Calculated properties

cubic CsPbF3 (Pm-3m), -0.75% uniaxial strain along [001] | PBEsol | electron band mass 0.40 m_e
MgCd4ZnS6 (#156), under biaxial strain of +2.4% in the (10-10) plane, other dimensions fixed | r2SCAN | electron band mass 0.18 m_e
ZrSiC2 (P3m1) | PBEsol | electron band mass 0.53 m_e
rocksalt zinc oxide | PBE | electron band mass 0.16 m_e; vs measured: ZnO (P63mc): electron mass 0.26 m_e